1. SrPd2Sb2 (space group P21/m): r²SCAN field gradient Vzz (Sr) 1.16 ×10²¹ V/m², field gradient's asymmetry (Sr) 0.18, quadrupole coupling size (Sr) 8.53 MHz, highest NQR line (Sr) 1.42 MHz
2. C20H12Cl4N2O2 (space group P-1, No. 2): r2SCAN+rVV10 field gradient Vzz (O) 14.9 ×10²¹ V/m², field gradient's asymmetry (O) 0.44, quadrupole coupling size (O) 9.23 MHz, highest NQR line (O) 2.67 MHz, field gradient Vzz (N) -6.96 ×10²¹ V/m², field gradient's asymmetry (N) 0.27
3. Bi2ZnCrO6 (space group P1, No. 1): r2SCAN+U field gradient Vzz (Zn) 4.58 ×10²¹ V/m², field gradient's asymmetry (Zn) 0.72, quadrupole coupling size (Zn) 13.5 MHz, highest NQR line (Zn) 3.74 MHz, field gradient Vzz (Cr) -7.33 ×10²¹ V/m², field gradient's asymmetry (Cr) 0.60
4. Cd3O2Cl2 (space group P21/c): r²SCAN field gradient Vzz (O) -2.42 ×10²¹ V/m², field gradient's asymmetry (O) 0.16, quadrupole coupling size (O) 1.50 MHz, highest NQR line (O) 0.446 MHz, field gradient Vzz (Cl) -5.10 ×10²¹ V/m², field gradient's asymmetry (Cl) 0.46
5. Rb2Pb2Se2S (space group C2/m, No. 12): r2SCAN+rVV10 field gradient Vzz (Rb) 5.83 ×10²¹ V/m², field gradient's asymmetry (Rb) 0.56, quadrupole coupling size (Rb) 18.8 MHz, highest NQR line (Rb) 9.88 MHz, field gradient Vzz (Pb) 24.1 ×10²¹ V/m², field gradient's asymmetry (Pb) 0.59
6. CoPd3 (space group I4/mmm, No. 139): r²SCAN field gradient Vzz (Co) -3.66 ×10²¹ V/m², field gradient's asymmetry (Co) 0.00, quadrupole coupling size (Co) 37.2 MHz, highest NQR line (Co) 7.97 MHz
7. Y3Cu2Ga (space group P4/mmm, No. 123): r²SCAN field gradient Vzz (Cu) 0.65 ×10²¹ V/m², field gradient's asymmetry (Cu) 0.00, quadrupole coupling size (Cu) 3.48 MHz, highest NQR line (Cu) 1.74 MHz, field gradient Vzz (Ga) -3.78 ×10²¹ V/m², field gradient's asymmetry (Ga) 0.00
8. V3Ni4Si4 (space group Immm, No. 71): r²SCAN field gradient Vzz (Ni) 2.42 ×10²¹ V/m², field gradient's asymmetry (Ni) 0.65, quadrupole coupling size (Ni) 9.50 MHz, highest NQR line (Ni) 5.07 MHz